Simulation summary

At the r2SCAN level, Ga₄Cu₂VZr (space group No. 99) (+3% uniaxial strain along [100]) shows a theoretical band gap of 0.00 eV.

At the SG4 level, Ca2Ag8BiSb (space group P-4m2) shows a theoretical band gap of 0.00 eV.

At the ωB97X level, CdLiCl₃ (space group No. 12) shows a theoretical band gap of 9.64 eV.

At the HISS level, Au₃Ti (space group No. 221) shows a theoretical band gap of 0.00 eV.

According to HSEsol, NiCoCr₆Nb₂Zr₂ (space group No. 10) has a theoretical band gap of 0.00 eV.

At the B1WC level, C₂HgN₂Se₂ (space group No. 12) (at 1 GPa) shows a theoretical band gap of 2.83 eV.

At the PBEsol+DMFT level, Cr6CoRh (space group P-4m2) shows a theoretical band gap of 0.00 eV.

At the HISS+SOC level, URb₂O₄ (space group No. 139) shows a theoretical band gap of 3.97 eV.